[harmonic transition-state theory on r2SCAN+rVV10//rev-vdW-DF2] conversion of Ru(acac)2(CO)2* to co-adsorbed Ru(CH3C(O)CHC(CH2)O)(acac)(CO)2* and H* on Ru(0001) covered beforehand with 5.7 CO per nm², 1.59 nm² cell, acac: acetylacetonate (remark: the same calculation in rev-vdW-DF2 missed its lab check on clean surfaces' barriers; any barrier to entering the layer is left out; may be too fast, as any rise to the separated fragments isn't counted): log10 of the reactive sticking coefficient at 300 °C, neglecting site blocking by the layer = 0.0
[harmonic transition-state theory on r2SCAN+rVV10//rev-vdW-DF2] reaction Ir(CH2CHCHCH2)(Cp)* → Ir(cyclo[CCHCHCHCH])(CH2CHCHCH2)* + H* on Ir(211) precovered with 7.7 NH per nm², supercell area of 1.82 nm² (remark: the same calculation in rev-vdW-DF2 missed its lab check on clean surfaces' barriers; any barrier to entering the layer is left out; may be too fast, as any rise to the separated fragments isn't counted): log10 of the reactive sticking coefficient at 300 °C, neglecting site blocking by the layer = 0.0